| Compound | Symmetry | Theory | Result |
|---|---|---|---|
| Au2 Ba6 Pt1 Rh1 | R3 | r2SCAN | electrons per atom (filled shells, Ba 5p) 6.0; band centre from the Fermi level (filled shells, Ba 5p) -14.05 eV; electrons per atom (filled shells, Rh 4d) 9.1; band centre from the Fermi level (filled shells, Rh 4d) -1.56 eV; electrons per atom (filled shells, Pt 5d) 9.5; band centre from the Fermi level (filled shells, Pt 5d) -2.71 eV |
| Ca1 O9 V4 | P4/n | r2SCAN+U | gap slope with pressure -21.1 meV/GPa; theoretical gap slope with log volume 1.07 eV; theoretical least direct gap slope with log volume 1.05 eV; log moment slope with log volume 0.17; hydrostatic bulk modulus 50.7 GPa |